DFT results

Calculations on wurtzite AlN co-doped with Mg (16.7% of cation sites) and Ti (16.7% of cation sites) (zero external stress, random alloy modelled by one Al32Mg8Ti8N48 SQS) with DFT-PBEsol yield a κ_⊥ (static, perpendicular to c, fixed strain) of 9.97 and a static dielectric constant along c at fixed strain of 12.60.
With ωB97M-V//r²SCAN+rVV10, we obtain for the reaction Mg(NH2)* + Cl* + NH3(g) → Mg(NH2)2* + HCl(g) at a top Mg atom (originally bonded to 5 Cl) on MgCl2(10-14) (1.56 nm² cell) (remark: not checked against measurements) a reaction energy of ligand uptake of 1.05 eV.
Calculations on the breakup of surface-bound HCHO into surface-bound CH2 and O fragments on (021)-oriented, Si-terminated C49 TiSi2 (crystal axes chosen so that a < c < b) with harmonic transition-state theory on RPBE//rev-vdW-DF2 (remark: the surface itself rearranges) yield a log10 k_fwd (s⁻¹) at 200 °C of 6.7, a log10 k_fwd (s⁻¹) at 300 °C of 7.9 and a log10 k_fwd (s⁻¹) at 400 °C of 8.7.
Calculations on a vacant O site in tetragonal germanium dioxide (charge +1, spin 1/2, about C2v symmetry, nucleus: Ge with 5 O at 1.78 to 1.85 Å, 3.7 Å from the atom with the most spin) with PBEsol on HSE06 geometries (remark: this charge is never the stable one; the isotropic part lacks core polarization) yield an isotropic component of the germanium-73 hyperfine tensor of -22.0 MHz and a uniaxial part (A∥ − A_iso)/2 of the Ge-73 hyperfine tensor of -1.01 MHz.
With DFT-r2SCAN, we obtain for a defect pair of a F interstitial defect and a H interstitial defect in wurtzite gallium nitride (charge 0, Cs symmetry, local vibrational mode: the 2nd highest of 8, a bend or wag of H across its bond to N) a KE(defect H)/KE(mode) of 0.93, a mode kinetic energy fraction on N at 1.01 Å from the defect's H of 0.04 and an inclination to the c axis of the motion of the hydrogen atom in the defect of 83 degrees.
Calculations on an N atom (bonded to 2 C and Zr, and to Ti of the surface; N-C 1.46 Å, N-Zr 2.20 Å, N-surface Ti 2.27 Å) of intact adsorbed ZrCp(NMe2)3 on bare (100) face of TiN (0.86 nm⁻² coverage) with r²SCAN ΔSCF on r²SCAN+rVV10 geometries (remark: its lab check passed, but had no case like this) yield a N 1s BE (vs. E_F, one-point calibration to experiment) of 399.31 eV, a N 1s binding energy shift relative to the substrate peak of 2.09 eV, a N 1s XPS shift due to initial-state effects, measured from the substrate's own peak of 1.10 eV and a N 1s final-state shift vs. the substrate line of 0.99 eV.
Calculations on an N atom (in C9H24HfN3; bonded to 2 C and Hf, and to Zr of the surface; one of 2 alike) of the adsorbed product of the step O-H* + Hf(NEtMe)4 → O-Hf(NEtMe)3* + HNEtMe on surface-hydroxylated m-ZrO2(-111) (4.5 OH_br/nm²) (0.75 nm⁻² coverage) with r²SCAN on r²SCAN+rVV10 geometries (remark: the product may have lower forms) yield a N Bader charge (ground state) of -1.30 e, a q_Bader(N) with the core hole (hole charge included) of -1.21 e, an extra electrons in the adsorbate's Bader volumes with the core hole relative to the ground state (overestimate of charge transfer) of 0.22 and a peak-to-peak variation of the initial-state nitrogen 1s shift among like atoms of 0.12 eV.
With HSE06 on r²SCAN geometries (VASP), we obtain for Bi on Si's site at the triple Shockley stacking fault (5,3) on (0001) in SiC (P63mc) (4H polytype, Zhdanov numbers counted towards the Si face, charge +1) (remark: not checked against measurements; uncertain by about 0.01 eV from the potential step across the fault) a segregation energy (on the site nearest the fault plane, negative if bound, from the bulk's hexagonal site, from the side of the polar fault on which the guest's energy is lower) of 0.204 eV and a segregation energy (on the lowest site near the fault, negative if bound, from the bulk's hexagonal site, from the side of the polar fault on which the guest's energy is lower) of 0.127 eV.
With HISS, we obtain for N on O's site in amorphous In-Ga-Zn oxide (In:Ga:Zn = 2:1:1) (at an O site originally bonded to Zn at 1.92 Å, Zn at 2.02 Å, In at 2.09 Å, In at 2.15 Å, Fermi level at the conduction band minimum, against ½N2 and ½O2) (remark: a learned potential made the glass; not checked against measurements, and a related check on crystals missed; a single hole may be bound too weakly; one site in one model) a defect formation energy E^f[X^q] for q = 0 of 5.05 eV.
With rev-vdW-DF2//r²SCAN+rVV10, we obtain for the ligand transfer F* + AlCl(CH3)2 → Cl* + AlF(CH3)2, which hands Cl to a top Ga atom (originally bonded to 3 F and 2 O; already with 1 Cl in place of as many F) on (010) surface of fluorinated β-Ga2O3, 11.6 F atoms/nm² (1.37 nm² surface cell) (remark: r2SCAN+rVV10 missed its lab check on barriers; a higher saddle may lie on the way; other bonds change too; the ligand ends on another atom; the surface is metastable, as it has a lower form) an effective activation energy E_a,eff (largest uphill climb from any state to a later one, desorption included) of 1.20 eV.
With RPBE//rev-vdW-DF2, we obtain for the MoCl2 + H → MoCl + HCl reaction with all species adsorbed on Mo(321) (remark: the barrier may be far too high, as the path may not begin at the reactant's lowest pose; probably too high; only an estimate, as no saddle converged; the top lies below the separated reactants or products) an activation energy E_a (reference: reactants adsorbed separately) of 2.26 eV.
Calculations on a Si atom (bonded to 4 Si at 2.34 to 2.37 Å; 2.6 Å from the defect's centre; 7.5 Å into the Si from the interface) at interstitial H (charge -1; 7.9 Å into the Si from the interface) in a stack of Si4O5N2 on Si(001) with HSE06 ΔSCF (remark: atoms' shifts narrowly missed their lab check; one small model of the interface; the frozen core made Si's shifts 12% too large in test molecules) yield a Si 2p binding energy shift with respect to the average in the interior of defect-free silicon of -0.57 eV.